Zn4S2SeTe [#12] / DFT (r2SCAN) / average distance from the Zn site to its 6 nearest neighbors: 2.673 angstrom
Pb4Zn2S3Se3 [#12] / hybrid DFT (HSE06) / average distance from the Zn site to its 6 nearest neighbors: 2.858 angstrom